When a neutral Pt vacancy (next to 10 Cu and 2 Pt) in Pt3Cu7 (P-1) (30-atom cell, Pt-rich) is calculated with PBEsol, the defect formation energy is 1.68 eV.
When a neutral Rb vacancy (V_{Rb}) in ordered Rb0.5K0.5SbS2 (C2) (pure-element reservoirs, 32-atom supercell) is calculated with HSE06 (remark: doubtful: it includes the strain energy of another functional's geometry), the defect formation energy is 3.54 eV.
We ran SevenNet-0 (machine-learned potential) on neutral interstitial In (In_{i}) in Bi5InCa2 (I4/mmm) (pure-element reservoirs, 32-atom supercell) and found that its defect formation energy is 0.60 eV.
We ran PBEsol on a neutral As vacancy (V_{As}) (site 4 of 6) in GaIn6NAs6 (P1) (pure-element reservoirs, 42-atom supercell) (remark: doubtful) and found that its defect formation energy is 1.98 eV.
When a neutral As vacancy (V_{As}) (site 1 of 3) in In2NAs (P1) (pure-element reservoirs, 24-atom supercell) is calculated with PET-OMat-S+D3(BJ) (machine-learned potential), the defect formation energy is 1.02 eV.
We ran r2SCAN on a neutral Al vacancy (site 5 of 5) in InAl5N4P2 (Cm) (36-atom cell, from the pure elements) and found that its defect formation energy is 3.20 eV.
When neutral antisite Sb on the Y sublattice (Sb_{Y}) in Sc2Y2CSb2 (I4/mmm) (pure-element reservoirs, 35-atom supercell) is calculated with PET-OMAD-S (machine-learned potential), the defect formation energy is 2.90 eV.
When neutral interstitial Ga (Ga_{i}) in Ga6Au3Sr2 (P31m) (pure-element reservoirs, 33-atom supercell) is calculated with SevenNet-0 (machine-learned potential), the defect formation energy is 0.57 eV.